With hybrid DFT (HSE06), we obtain for Co3Ag4Cu5 [P3m1] a formation energy from the elements of 0.09 eV/atom.
With evGW0@r²SCAN, we obtain for Cd3PbSeTe3 [P3m1] (on the lattice of Cd3HgSeTe3) a theoretical direct band gap of 1.778 eV.
Calculations on Ge4SnS3Te2 [R3m] with r²SCAN+rVV10 yield a calculated density of 5.285 g/cc, an average nearest-neighbor distance of 2.683 Å, a lattice parameter along the a axis of 3.989 Å, a unit-cell parameter c of 52.02 Å and a mean Ge-site bond distance (CN = 6) of 2.868 Å.
With PET-OMAD-S (machine-learned potential), we obtain for MgHg3Se4 [Pc] a mean atomic volume of 28.1 Å3/atom.
With Stillinger-Weber (force field), we obtain for 9R-ZnS a GH of 22.19 GPa, an E_VRH of 60.89 GPa, an elastic constant C11 of 111.1 GPa, an elastic constant C12 of 64.98 GPa, an elastic constant C13 of 62.96 GPa and an elastic constant C33 of 110.8 GPa. In experiments on ZnS (cubic, F-43m), the shear modulus is 33 GPa (polycrystal, 293 K, isotropic average from single-crystal data). In experiments on ZnS (phase not stated), the Young's modulus is 74 GPa (standard grade).
Calculations on Na2Zn3Cd5P2As4 [Fmm2] with SevenNet-0 (machine-learned potential) yield a lowest zone-center optical phonon frequency (negative if imaginary) of -69.12 cm⁻¹.
Calculations on Li2TeCl6 [P-31m] with r²SCAN+D3(BJ) yield a mean atomic volume of 22.7 Å3/atom.
Calculations on TiRuPt2Si5 [P3m1] (-1.5% strain applied along the [0001] axis) with DFT (PBEsol) yield a mean atomic volume of 15.8 Å3/atom.